{"formula": "WCl5 + HCOOH → W(HCOO)Cl4 + HCl (gas-phase protonolysis)", "xc": "ωB97M-V//ωB97X-D3(BJ)", "remark": "this method missed its lab check on activation energies; strong spin-orbit coupling is left out", "activation enthalpy at 298 K (from separated reactants, doublet path) [kJ/mol]": -1.3}
{"formula": "substitutional N on the O site in a Mo(110)/monoclinic HfO2(010)/Mo(110) stack with 5.6 excess O atoms per nm²", "case": "in m-HfO2, 7.3 Å from the outermost atomic plane of the electrode at interface 1, coordinated by 3 Hf, 9.4×10¹³ cm⁻²", "xc": "r2SCAN meta-GGA", "remark": "one site in one model; not checked against measurements", "formation energy at the electrode's Fermi level (against N2 molecules and O2 molecules) [eV]": 3.74}
{"formula": "gaseous CHCl3", "case": "name: trichloromethane", "xc": "ωB97X-D3(BJ)", "zero-point energy [eV]": 0.556, "lowest harmonic wavenumber [cm-1]": 267, "highest harmonic wavenumber [cm-1]": 3202}
{"formula": "O at an interstitial site in amorphous In-Ga-Zn oxide (In:Ga:Zn = 10:1:1 at. ratio)", "case": "at a site where it rests at charge 0 as a peroxide ion, with O bonded to In at 2.24 Å, Ga at 2.26 Å, In at 2.27 Å, and O bonded to In at 2.14 Å, In at 2.29 Å", "xc": "HISS", "remark": "a learned potential made the glass; not checked against measurements, and a related check on crystals missed; one site in one model", "transition level below conduction band (0/-2) [eV]": 1.00, "transition level above valence band (0/-2) [eV]": 1.94}
{"formula": "clean Cu(111) surface", "case": "reaction Hf(NMe2)4 → Hf(NMe2)3* + NMe2* (Hf(NMe2)4 = tetrakis(dimethylamido)hafnium) at a full inhibitor layer of ethanol (bound by EtOH → C2H5O* + ½ H2; 4.7 per nm²), slab cell with a surface area of 1.48 nm²", "xc": "r²SCAN+rVV10", "remark": "not checked against measurements; a product has no bond to the surface, and might desorb; includes a rearrangement of the surface; the inhibitors move aside, over an unknown barrier", "reaction energy (from the separated reactants to the adsorbed products) [eV]": -0.87}
{"formula": "hydroxylated monoclinic HfO2(-111), with 2.3 terminal OH and 2.3 bridging OH per nm²", "case": "band of the symmetric C-H stretch of CH3 bonded to C (one mode per cell) at the reacting site after the step OH* + EtSH → SEt* + H2O, 1.3 nm² cell", "xc": "DFT (PBEsol)", "remark": "not checked against measurements; the product may have lower forms", "infrared intensity (per cell, field normal to the surface) [km/mol]": 0.7}
{"formula": "perovskite-type SrZrO3", "case": "(111) film, +2% epitaxial strain, P21/c structure", "xc": "r²SCAN+rVV10", "remark": "not checked against measurements", "mean bond length of Sr [Å]": 2.699, "shortest bond of Sr [Å]": 2.535, "effective coordination number of Sr": 7.9, "largest displacement of Sr from its ideal site [Å]": 0.20, "mean bond length of Zr [Å]": 2.112, "shortest bond of Zr [Å]": 2.104}
{"formula": "the gas-phase dissociative electron attachment e⁻ + AsFCl2 → AsFCl⁻ + Cl", "xc": "PBE0-D3(BJ)//ωB97X-D3(BJ)", "remark": "not checked against measurements", "thermochemical threshold energy at 0 K [eV]": 1.93}
{"formula": "gas-phase decomposition of the Ti(SiH3)4⁻ anion to SiH3⁻ and neutral Ti(SiH3)3", "xc": "ωB97M-V//ωB97X-D3(BJ)", "remark": "not checked against measurements; unsure, as CCSD(T) disagrees", "dissociation energy at 0 K [eV]": 3.29}
{"formula": "F⁻ attack on Si(OH)3–OB(OH)2 with Si–O bond rupture in water (molecular model of borosilicate glass)", "case": "associative pathway, 3 additional explicit waters, etchant concentration 1 mol/L", "xc": "LC-ωPBE-D3(BJ)/SMD//B3LYP-D4", "remark": "this method missed its lab check; the change with temperature is unreliable", "log10 of the Eyring rate per bond in s⁻¹ (80 °C, 1 mol/L of etchant)": 2.7}
{"formula": "CH2C(ads) → CH2(ads) + C(ads) on mixed-terminated (Al/Rh) RhAl(110)", "xc": "r²SCAN+rVV10//rev-vdW-DF2", "remark": "the same calculation in rev-vdW-DF2 missed its lab check", "activation barrier from the adsorbed reactant [eV]": 2.22}
{"formula": "an isolated pair of neutral Ti and Kr atoms", "case": "lowest electronic state found, relative to the separate atoms", "xc": "scalar-relativistic ωB97M-V", "remark": "not checked against measurements", "interaction energy (2 Å apart) [eV]": 3.218, "interaction energy (2.2 Å apart) [eV]": 1.635, "interaction energy (2.4 Å apart) [eV]": 0.917, "interaction energy (2.6 Å apart) [eV]": 0.577, "interaction energy (2.8 Å apart) [eV]": 0.388, "interaction energy (3 Å apart) [eV]": 0.259}
{"formula": "orthorhombic NiMg2La", "sg": "Cmcm, #63", "case": "r2SCAN-optimized geometry with lattice parameters a < c < b", "xc": "DFT (PBEsol)", "ballistic conductance per area (across the (001) plane) [×10¹⁵ S/m²]": 0.377, "ballistic conductance per area (across the (100) plane) [×10¹⁵ S/m²]": 0.504, "ballistic conductance per area (across the (010) plane) [×10¹⁵ S/m²]": 0.265, "ballistic conductance per area (across the (110) plane) [×10¹⁵ S/m²]": 0.477, "ballistic conductance per area (across the (101) plane) [×10¹⁵ S/m²]": 0.483, "ballistic conductance per area (across the (011) plane) [×10¹⁵ S/m²]": 0.345}
{"formula": "the aqueous cleavage of the Si-N bond of SiF3-NH2 (a cluster model of silicon nitride) by HF", "case": "3 further explicit waters, etchant at 1 mol/L, an alternative to the lowest path found, associative path", "xc": "ωB97M-V/C-PCM//B3LYP-D4", "remark": "this method missed its lab check; a structure keeps a stray imaginary mode; ωB97M-V's Si-N barriers are far below those from measured etch rates", "Gibbs energy barrier at 25 °C (largest rise from the reactants or any minimum reached first) [kJ/mol]": 75.9}
{"formula": "gas-phase reaction GaH2Et → GaH3 + C2H4", "xc": "transition-state theory on ωB97M(2)//PBE0-D3(BJ)", "remark": "not checked against measurements", "log10 of the high-pressure rate constant in s⁻¹ (200 °C)": -3.2, "log10 of the high-pressure rate constant in s⁻¹ (300 °C)": -0.5, "log10 of the high-pressure rate constant in s⁻¹ (400 °C)": 1.5}
{"formula": "transition state of the gas-phase oxidative addition Rh(acac) + H2O → RhH(acac)(OH)", "case": "triplet path; acac: acetylacetonate", "xc": "ωB97X-D3(BJ)", "magnitude of the imaginary frequency [cm-1]": 1081, "total Hirshfeld charge on the first reactant's atoms [e]": 0.12, "net spin population on the first reactant's atoms": 1.81}
{"formula": "a regular Si-Si bond near the interface of SiO2 on Si(001)", "case": "0.2 Å into the amorphous SiO2 from interface 2, total charge 0, reaction: Si-Si + HF → Si-F + H-Si", "xc": "HISS + transition-state theory with a kT/h prefactor", "remark": "one path at one site in one model; more than one step, with one saddle converged; not checked against measurements", "log10 of the zero-point-corrected forward rate per second (at 125 °C)": 0.8, "log10 of the zero-point-corrected forward rate per second (at 400 °C)": 6.0, "log10 of the zero-point-corrected reverse rate per second (at 125 °C)": -15.4, "log10 of the zero-point-corrected reverse rate per second (at 400 °C)": -3.6}
{"formula": "H transfer from adsorbed SiHCl3 to the Si/Ti-terminated C54-TiSi2(131) surface (unit cell with a < b < c) to give SiCl3* and H*", "xc": "r²SCAN+rVV10//rev-vdW-DF2", "remark": "not checked against measurements", "reaction energy (each species adsorbed separately) [eV]": -1.21}
{"formula": "fluorinated wurtzite ZnO(0001), with 5.6 bridging F per nm²", "case": "etch step *ZnF + HF(g) → *ZnF-F + H (on 1 O) (HF splitting its H-F bond), at a site with one O that starts bonded to Zn at 1.93, Zn at 1.93, Zn at 1.93 and Zn at 1.98 Å, 1.08 nm² cell", "xc": "r²SCAN+rVV10", "remark": "the polar slab has an unscreened field", "Zn-F distance at the transition state (a bond that the reaction forms) [Å]": 2.40, "F-H distance at the transition state (a bond that the reaction breaks) [Å]": 1.14, "lower bound on the transition state's imaginary frequency [cm-1]": 313}
{"formula": "gas-phase dissociation Rh(iPr-amd)(CO) → Rh(iPr-amd) + CO", "case": "iPr-amd: N,N'-diisopropylacetamidinato", "xc": "B2GP-PLYP-D3(BJ)//ωB97X-D3(BJ)", "remark": "not checked against measurements; a ground state's spin is unsure", "bond dissociation energy at 0 K [eV]": 2.70}
{"formula": "Cu(dmap) adsorbed on Al-terminated θ-CuAl2(001)", "case": "dmap: 1-dimethylamino-2-propoxide", "xc": "r²SCAN+rVV10//rev-vdW-DF2", "remark": "the same calculation in rev-vdW-DF2 missed its lab check", "formation energy (against Cu(s), CH4(g), H2O(g), NH3(g) and H2(g)) [eV]": 2.96}
{"formula": "Si(OEt)4 adsorbed on α-quartz SiO2(0001) with 9.7 geminal silanols per nm²", "case": "intact molecule, surface coverage 0.70 nm^-2", "xc": "r²SCAN+rVV10", "shortest hydrogen bond (O-H···O, from the surface's H to the acceptor) [Å]": 1.71, "largest change in C-O bond length on adsorption [Å]": 0.024, "largest change in Si-O bond length on adsorption [Å]": -0.016}
{"formula": "the reaction Rh(CH2CHCHCH2)* + O* → Rh* + CH2CHCHCH2O* on Rh(211)", "xc": "harmonic transition-state theory on RPBE//rev-vdW-DF2", "remark": "the saddle is only one stage's, and another may be higher; DFT didn't follow the whole path", "log10 of the forward rate constant in s⁻¹ (200 °C, per site at unit coverages)": -9.5, "log10 of the forward rate constant in s⁻¹ (300 °C, per site at unit coverages)": -5.6, "log10 of the forward rate constant in s⁻¹ (400 °C, per site at unit coverages)": -2.9, "log10 of the backward rate constant in s⁻¹ (300 °C, per site at unit coverages)": 2.8}
{"formula": "C", "sg": "Fd-3m", "case": "interstitial Ag", "xc": "HSE06 hybrid DFT", "remark": "a lower state may be missing; not converged with the cell's size; this method missed its lab check on levels", "emission width at 300 K (electron capture at charge +1) [eV]": 0.54}
{"formula": "elementary step AlBr2I* + * → AlBrI* + Br* on Al3Ti(110) with Al termination", "xc": "r²SCAN+rVV10//rev-vdW-DF2", "remark": "this method puts whole depositions too far uphill", "reaction energy (each species adsorbed separately) [eV]": 0.05}
{"formula": "distorted, bare (100) slab of cubic TaN", "case": "F atom (bonded to Ta of the surface; F-surface Ta 1.91 Å; one of 3 alike) of reacted hexafluorobutadiene (split into C4F2 (on N and Ta) and 4 × F (on Ta)), coverage = 0.65/nm2", "xc": "RPBE ΔSCF on r²SCAN+rVV10 geometries", "remark": "not checked against measurements; the thin slab distorts; the surface is metastable, as it has a lower form; the slab is probably too thin, so it may be 0.4 eV off; other products may be lower", "core-level F 1s binding-energy shift (relative to F bonded to C in gaseous C4F6, 1.31 Å from its heavy neighbour, after adding the adsorbate-free surface's work function) [eV]": -7.26}
{"formula": "rutile TiO2 with 1 Ca for Ti and 2 Ta for Ti in 16 formula units", "case": "lowest arrangement found, stress-free, space group P1, the ideal rutile cell's axes a ≤ b", "xc": "DFT (PBEsol)", "remark": "not checked against measurements; the rutile cell can't hold a distortion that may lower it", "lattice constant a [Å]": 4.642, "lattice constant b [Å]": 4.643, "lattice constant c [Å]": 2.994, "volume per formula unit [Å³]": 32.27, "largest deviation of a cell angle from 90° [degrees]": 0.4}
{"formula": "amorphous InGaZnO4 of low density (5.53 g/cm³)", "case": "H atom (neighbours Ga at 1.66 Å (which has 3 O), In at 1.92 Å (5 O); nearest O at 2.65 and 2.83 Å) at an O vacancy holding one H (charge +1; as H on metal; the missing O was bonded to 2 In and 1 Ga; nearest metals Ga at 2.0 Å, In at 2.1 Å, In at 2.7 Å, Ga at 3.0 Å and Zn at 3.3 Å)", "xc": "LAK on r²SCAN geometries", "remark": "such values missed their lab check, which had only other elements; a learned potential made the glass", "quadrupole coupling C_Q of ²H [MHz]": 0.069, "field-gradient asymmetry η": 0.37}
{"formula": "polar orthorhombic ZrO2 (space group Pca2_1) with 6.25% of the cations replaced by Lu and 6.25% by Nb", "case": "0 GPa, Zr28Lu2Nb2O64 quasirandom supercell, single configuration", "xc": "DFT (PBEsol)", "remark": "not checked against measurements", "lattice constant a [Å]": 5.257, "lattice constant b [Å]": 5.051, "lattice constant c [Å]": 5.073}
{"formula": "amorphous Ga-Zn mixed oxide with a molar Ga-to-Zn ratio of 5:1", "case": "Ga atom (neighbours O at 1.81, 1.84 and 1.86 Å; nearest metal Ga at 2.84 Å; 1.74 Å from the defect) with the most spin in its sphere at an O vacancy holding one H (charge 0; as H on metal; the missing O was bonded to 3 Ga; nearest metals Ga at 1.6 Å, Ga at 1.7 Å, Ga at 1.9 Å, Zn at 3.2 Å and Ga at 3.3 Å)", "xc": "r2SCAN meta-GGA", "remark": "a learned potential made the glass; this form is never the stable one in HSE06", "net s spin on the atom (in its PAW sphere) [electrons]": 0.084, "net p spin on the atom (in its PAW sphere) [electrons]": 0.094, "net d spin on the atom (in its PAW sphere) [electrons]": 0.010}
{"formula": "substitutional Be on the W site in amorphous WN", "case": "site-averaged", "xc": "RPBE on r²SCAN geometries", "remark": "not checked against measurements; a learned potential made the glass; only 1 site gave a value; sites were chosen for an easy hop of the host's atom", "barrier to hop into a neighbouring W vacancy [eV]": 0.41}
{"formula": "orthorhombic AlZr", "sg": "Cmcm, #63", "case": "0.2 at% Zr above stoichiometry", "xc": "RPBE + dilute-defect thermodynamics", "remark": "the same calculation in r2SCAN missed its lab check on diffusion in compounds; a lower path may exist", "effective activation energy at 300 °C of diffusion by the Al vacancy, formation plus migration (along b) [eV]": 5.87, "effective activation energy at 300 °C of diffusion by the Al antisite-vacancy pair, formation plus migration (along b) [eV]": 7.29, "effective activation energy at 300 °C of diffusion by the Zr antisite-vacancy pair, formation plus migration (along b) [eV]": 3.17, "effective activation energy at 300 °C of diffusion by the divacancy, formation plus migration (along b) [eV]": 6.02}